First-principles data

Q: What does optB88-vdW//rev-vdW-DF2 give for breakdown of CH₂NH already adsorbed on ruthenium (101̄5) into CH₂* and NH* (remark: not checked against measurements)?
A: The reaction energy at infinite separation of the adsorbed species is -0.25 eV.